DFT results

compound; space group; theory; result
SrFeGe3; I4mm, tetragonal; DFT (r2SCAN); "Sr 4d partial density of states at the Fermi level per eV per Sr atom 0.13; Fe 3d partial density of states at the Fermi level per eV per Fe atom 0.80; Ge 4s partial density of states at the Fermi level per eV per Ge atom 0.038; Ge 4p partial density of states at the Fermi level per eV per Ge atom 0.19"
rhombohedral Al4C3; -; DFT (r2SCAN); "avg. Bader vol. (Al) 4.4 Å3; avg. Bader vol. (C) 20.9 Å3"
Y3Co2Ni7; R-3m; DFT (r2SCAN); "number of electrons in occupied 4d states per Y atom 2.3; occupied Y 4d band center relative to the Fermi level -2.68 eV; number of electrons in occupied 3d states per Co atom 7.8; occupied Co 3d band center relative to the Fermi level -2.62 eV; number of electrons in occupied 3d states per Ni atom 8.8; occupied Ni 3d band center relative to the Fermi level -2.09 eV"
Sr4AuIn; Pnma, orthorhombic; DFT (r2SCAN); "average Bader charge of Sr 1.17 e; average Bader charge of Au -2.42 e; average Bader charge of In -2.27 e"
CuAlAt4; I-4, tetragonal; r2SCAN+rVV10; atomic volume 38.5 Å3/atom
Ba6RhPt2Ag; R3, rhombohedral; DFT (r2SCAN); "distance between the nearest barium and rhodium atoms 3.06 angstrom; distance between the nearest barium and platinum atoms 3.16 angstrom; distance between the nearest barium and silver atoms 3.38 angstrom"
Sr2GaAlSe5; Cmc21, orthorhombic; r2SCAN+rVV10; "electron effective mass me* along the a direction 0.16 mₑ; conduction-band effective mass along c 0.66 mₑ; me* along b 3.9 mₑ"
CaHf(PO4)2; Pnma, orthorhombic; r2SCAN shifted to the HSE06 gap; "n (E ∥ a, λ = 589 nm) 1.73; refractive index at 589 nm for light polarized along b 1.69; refractive index at 589 nm for light polarized along c 1.71"
Ca3Cu2Zn2P4; P-3m1; DFT (r2SCAN); "average Bader charge of Ca 1.44 e; average Bader charge of Cu -0.08 e; average Bader charge of Zn 0.63 e; average Bader charge of P -1.36 e"
ScAsTe; Pnma, orthorhombic; DFT (r2SCAN); "principal component of the electric field gradient at the scandium site -0.37 ×10²¹ V/m²; Sc-site field-gradient asymmetry parameter 0.47; Sc quadrupolar coupling magnitude 1.96 MHz; Sc NQR frequency ν_NQR (highest line) 0.409 MHz; principal component of the electric field gradient at the arsenic site -24.6 ×10²¹ V/m²; As-site field-gradient asymmetry parameter 0.31"
Sr2AuAl4Si3; P-4m2, tetragonal; DFT (r2SCAN); DOS at EF 0.26 per eV per atom
Ag2MgAsS4; I-4, tetragonal; hybrid DFT (HSE06); calculated band gap 0.05 eV
SrCaAuAs; F-43m, cubic; hybrid DFT (HSE06); "calculated smallest direct band-gap energy Eg,dir 0.79 eV; calculated band gap including spin-orbit coupling 0.55 eV; calculated smallest same-k valence-to-conduction gap with SOC 0.55 eV"
La2TiO5; Pnma; DFT (r2SCAN); "hole eff. mass (b direction) 1.9 mₑ; effective mass of holes in the c direction 2.4 mₑ; hole effective mass along [100] 25 mₑ"
Tl3BiPu2Te6; C2/m, monoclinic; r2SCAN+rVV10; "distance between the nearest plutonium and tellurium atoms 3.14 angstrom; distance between the nearest bismuth and tellurium atoms 3.15 angstrom; distance between the nearest thallium and tellurium atoms 3.41 angstrom"
MgSn2O5; Cmcm, orthorhombic; r2SCAN shifted to the HSE06 gap; "n (E ∥ a, λ = 589 nm) 1.83; refractive index at 589 nm for light polarized along b 1.87; refractive index at 589 nm for light polarized along c 1.86"